Simulation summary

| compound | symmetry | functional | remark | heat of formation [eV atom⁻¹] |
|---|---|---|---|---|
| tetragonal intermetallic SrNi2Ga2 | I4/mmm | N12 | doubtful: it includes the strain energy of another functional's geometry | -0.38 |
| orthorhombic Ti3CoSi2 (titanium cobalt silicide) | Pnnm | HSE06 | doubtful: it includes the strain energy of another functional's geometry | -0.64 |
| tetragonal intermetallic TiTa4Nb5 | P4/mmm | rev-vdW-DF2 | doubtful: it includes the strain energy of another functional's geometry | 0.02 |
| KBaMo6Te6 | P-6 | PBEsol | - | -0.56 |
| Mg4TeSeS10 | P-1 | HSE06 | doubtful: it includes the strain energy of another functional's geometry | -0.50 |
| monoclinic Al3InGa2Te6 (aluminum indium gallium telluride) | Cm | PBEsol | - | -0.26 |
| tetragonal CsAuS2 (cesium gold sulfide) | P4/mbm | r²SCAN+rVV10 | - | -0.76 |
| CsPbCl2Br | P4/mbm | SCAN+rVV10 | doubtful: it includes the strain energy of another functional's geometry | -1.70 |